Task: estimate the r²SCAN result for a neutral Ti interstitial in TiAg (space group P4/nmm) (32-atom cell).
Answer: D(E) averaged from about 0.4 eV below to about 0.4 eV above EF 0.532 states/eV per atom

Task: estimate the PBE result for Ti3InO6 (space group R3).
Answer: D(E) averaged from about 0.4 eV below to about 0.4 eV above EF 0.564 states/eV per atom, spin polarization P close to the Fermi level 65.68 % and mixing energy relative to In2O3 and Ti2O3 in the R-3c structure 91.49 meV per atom

Q: What does r²SCAN give for TaSiAs (space group P4/nmm) (under +1% of biaxial strain in the (001) plane)?
A: The D(E) averaged from about 0.4 eV below to about 0.4 eV above EF is 0.228 states/eV per atom.

Q: What does r²SCAN give for substitutional gallium on the lead site in PbNbO3 (space group Pm-3m) (1 out of 8)?
A: The D(E) averaged from about 0.4 eV below to about 0.4 eV above EF is 0.359 states/eV per atom.

Task: estimate the PBEsol result for Pb substituting for Ti (site 1 of 2) in ZrTi3N4 (space group C2/m) (16.7% Pb).
Answer: D(E) averaged from about 0.4 eV below to about 0.4 eV above EF 0.348 states/eV per atom

Q: What does PBE give for TaW2N3 (space group P-62c)?
A: The D(E) averaged from about 0.4 eV below to about 0.4 eV above EF is 0.459 states/eV per atom.

Q: What does PW91 give for MoCuAl4 (space group I4/mmm)?
A: The D(E) averaged from about 0.4 eV below to about 0.4 eV above EF is 0.176 states/eV per atom.

Task: estimate the PBE+D4 result for NaLiGaH2 (space group I4mm).
Answer: D(E) averaged from about 0.4 eV below to about 0.4 eV above EF 0.095 states/eV per atom